{"formula": "alpha-quartz silica", "case": "chromium-for-silicon substitution (Cr_Si), charge 0, spin 1, about C2 symmetry, nucleus: O with 2 Si at 1.61 to 1.62 Å, 3.53 Å from the atom with the most spin, mean of 2 alike", "xc": "HSE06 hybrid DFT", "¹⁷O A-tensor eigenvalue of smallest magnitude [MHz]": -0.23, "¹⁷O HFC principal value A_ii (second largest in magnitude) [MHz]": -0.26, "largest-magnitude principal value of the ¹⁷O hyperfine tensor [MHz]": -1.09, "A_iso^core(¹⁷O) [MHz]": 0.04}
{"formula": "monoclinic HfO2", "sg": "P21/c", "case": "Mo on Hf's site, charge -2, spin 1, about C1 symmetry, nucleus: O with 2 Hf at 1.98 to 2.07 Å and 1 Mo at 2.17 Å, 2.17 Å from the atom with the most spin", "xc": "HSE06 hybrid DFT", "remark": "this charge is never the stable one", "¹⁷O A-tensor eigenvalue of smallest magnitude [MHz]": 1.07, "¹⁷O HFC principal value A_ii (second largest in magnitude) [MHz]": 3.62, "largest-magnitude principal value of the ¹⁷O hyperfine tensor [MHz]": 4.90, "A_iso^core(¹⁷O) [MHz]": 0.42}